Simulation summary

Compound; Case; Method; Remark; Result
amorphous indium gallium zinc oxide with an atomic ratio of In:Ga:Zn = 3:1:2; "Zn atom (bonded to 4 O; 3.04 Å from the defect) at interstitial H (charge -1; as a hydroxyl; nearest metals Zn at 2.4 Å, Zn at 2.4 Å, Zn at 2.5 Å, In at 2.8 Å and In at 2.9 Å)"; HSE06 on r2SCAN geometries; "such values missed their lab check; a learned potential made the glass; metals trap two of the electrons, and in HSE06 such forms are almost never as stable as charge +1; the sign means little, as η is near 1"; QCC C_Q for Zn-67 -15.4 MHz
a-InGaZnO4 (cooling rate 270 K/ps); "Zn atom (bonded to 4 O; 2.59 Å from the defect) at interstitial H (charge -1; as a hydroxyl; nearest metals Zn at 2.6 Å, In at 2.6 Å, In at 2.7 Å, Ga at 3.0 Å and In at 3.4 Å)"; DFT-r2SCAN; "such values missed their lab check; a learned potential made the glass; metals trap two of the electrons, and in HSE06 such forms are almost never as stable as charge +1"; "QCC C_Q for Zn-67 15.4 MHz; asymmetry parameter η of the electric field gradient tensor 0.73"
amorphous In-Ga-Zn oxide (In:Ga:Zn = 1:1:4); "Zn atom (bonded to 4 O; 3.67 Å from the defect) at an O vacancy holding one H (charge -1; as H on metal; the missing O was bonded to 2 Ga and 1 Zn; nearest metals Ga at 1.8 Å, Zn at 1.9 Å, Ga at 2.7 Å, Ga at 3.1 Å and Ga at 3.4 Å)"; HSE06 on r2SCAN geometries; "such values missed their lab check; a learned potential made the glass; it may ionize in a larger cell; metals trap two of the electrons, and in HSE06 such forms are almost never as stable as charge +1"; QCC C_Q for Zn-67 -18.6 MHz
a-InZnO (In:Zn = 1:3); "Zn atom (bonded to 4 O; 3.00 Å from the defect) at interstitial H (charge -1; as H on metal; nearest metals Zn at 1.6 Å, Zn at 1.9 Å, In at 2.7 Å, Zn at 2.9 Å and Zn at 2.9 Å)"; LAK on r2SCAN geometries; "such values missed their lab check; a learned potential made the glass; usually not the lowest form at this charge; includes a lasting rearrangement of the glass"; QCC C_Q for Zn-67 -14.1 MHz